{"compound": "PbI2", "system": "2D sheet, two monolayers in the same orientation, iodine above lead", "method": "HSEsol", "valence band maximum below the vacuum level [eV]": 6.9}